CoPd (100) surface in Pmmn, 5.3 Å film
functional: GGA-PBEsol
net spin moment: 1.13 Bohr magnetons per atom

RuNiGeSi in P21/m, (001) surface, 19.4 Å film
functional: optB86b-vdW
DOS within ~0.2 eV of EF: 0.389 states/eV per atom

ordered InP0.5As0.25Sb0.25 in Cm
functional: GGA-PBEsol
computed energy band gap: 0.00 eV

HfNCl, ultrathin sheet
functional: HSE
E_vac − E_VBM: 7.44 eV

HfSSe in C2/m, ultrathin sheet, 3 layers
functional: r2SCAN+D3(BJ)
average electron effective mass: 0.36 m_0

Mo2S3Se in P21/m, sheet, 1 layer
functional: optB88-vdW
remark: doubtful
electron affinity χ: 4.21 eV

BaTi2As2O in P4/mmm, neutral As_Ti center, 24-atom cell, from the pure elements
functional: GGA-PBEsol
defect formation enthalpy ΔHf: 4.19 eV

wurtzite ZnS (11-20) surface, 7.7 Å film
functional: r2SCAN+rVV10
electron affinity χ: 3.24 eV
expt.: ZnS (cubic, F-43m): electron affinity = 3.9 eV (298 K)

CrNi3 (11-20) surface in P-6m2, 3.7 Å film
functional: GGA-PBEsol
E_surf: 2.85 J/m2

Mg2Zn2S3Se in P3m1, (11-20) surface, 9.9 Å film
functional: r²SCAN
average nearest-neighbor distance: 2.349 Å
extent of the slab's atomic coordinates along the surface normal: 8.340 Å
shortest nearest-neighbor distance: 2.241 Å

Ir2AgCu2Al5 in Cm, neutral V_Cu center (10-fold site), 30-atom cell
functional: GGA-PBE
DOS within ~0.4 eV of EF: 0.376 states/eV per atom

HgS (10-10) surface in P6_3mc, 7.2 Å film
functional: GGA-PBEsol
average nearest-neighbor distance: 2.395 Å
extent of the slab's atomic coordinates along the surface normal: 7.437 Å
shortest nearest-neighbor distance: 2.317 Å

CdI2-type PdTe2 (10-10) surface, 10.5 Å film
functional: MACE-MPA-0 (machine-learned potential)
E_surf: 0.27 J/m2

ordered Mg0.25Cd0.75S (010) surface in P2_1/m, 9.5 Å film
functional: r²SCAN
computed direct gap Eg,dir: 0.479 eV

AlIn4GaTe3Se3, ultrathin sheet
functional: LDA
remark: doubtful: it includes the strain energy of another functional's geometry
heat of formation: -0.35 eV atom⁻¹

ordered CdSnAs0.5P1.5 in C2
functional: r²SCAN
heat of formation: -0.18 eV atom⁻¹

Ti2AgZn (110) surface in P4/mmm, 8.0 Å film
functional: GGA-PBEsol
WF: 3.98 eV

B1 ScN (110) surface, 6.4 Å film
functional: GGA-PBE
E_surf: 2.47 J/m2

CoZnOS in P3m1
functional: SevenNet-0 (machine-learned potential)
average volume per atom: 15.3 Å^3/atom

CdH2O2 in P-3m1, sheet, 2 layers
functional: r²SCAN
average electron effective mass: 0.36 m_0

zinc-blende ZnSe in F-43m, (110) surface, 10.0 Å film
functional: LDA
remark: doubtful: it includes the strain energy of another functional's geometry
E_surf: 0.52 J/m2
expt.: surface energy = 0.6 J/m² ((110) face, fracture energy, fracture experiments)

Hf2Zr4C3N3 in C2/m
functional: SevenNet-0 (machine-learned potential)
remark: without LO-TO splitting
top zone-centre optical mode: 582 cm⁻¹

diamond cubic Si (001) surface in Fd-3m, 10.9 Å film, hydrogen-capped
functional: GGA-PBE
slab thickness between the outermost non-H nuclei: 9.509 Å
minimum pair distance r_min (H atoms omitted): 2.353 Å

cubic SrTiO3 in Pm-3m
functional: GGA-PBEsol
average ε∞: 6.360
directionally averaged long-wavelength refractive index: 2.522
ne − no: 0.000
expt.: electronic permittivity = 6.1 (from refractive index squared), refractive index = 2.409 (single crystal, at 589 nm); SrTiO3 (phase not stated): size of the birefringence = 0.0024 (single crystal, fully 18O-substituted, approximate low-temperature maximum, under 1.40 kV/cm along [110], rotating analyzer)

zinc blende GaN (110) surface in F-43m, 8.0 Å film
functional: GGA-PBE
electron affinity χ: 4.32 eV
expt.: GaN (wurtzite, P63mc): electron affinity = 4.1 eV (298 K)

Ti6Si6C11As in Cm, close pair
functional: HSE06+D3(BJ)
computed largest eigenvalue gap in the neighborhood of the Fermi level: 1.057 eV
computed E_LUMO − E_HOMO: 0.138 eV

NaCl-type LuBi (001) surface, 6.2 Å film
functional: LDA
remark: doubtful: it includes the strain energy of another functional's geometry
E_surf: 0.67 J/m2

ordered Hf0.5Zr0.5O2, thin (001)-oriented layer, about 8 Å thick ({101} on the underlying tetragonal axes), with S for the outermost O
functional: GGA-PBEsol
E_vac − E_VBM: 6.89 eV

ordered In0.5Ga0.25Al0.25Sb in P-4m2
functional: GGA-PBEsol
a-axis length: 4.477 Å
c: 12.64 Å

BaSr2Ti3O9 in P-3m1, neutral V_O center (site 2 of 2), 30-atom cell
functional: PW91
remark: doubtful
net μ_spin per cell: 0.441 μ_B
highest spin moment of any atom: 0.106 μ_B

ilmenite-type LiNbO3 (10-11) surface in R-3, 13.0 Å film
functional: HSE06@PBE
computed energy band gap: 5.57 eV
expt.: bulk LiNbO3 (R3c): optical gap = 3.78 eV (single crystal, indirect, non-reduced crystal, optical absorption)

diamond-cubic Ge (110) surface, 16.1 Å film, hydrogen-capped
functional: GGA-PBEsol
E_vac − E_VBM: 4.25 eV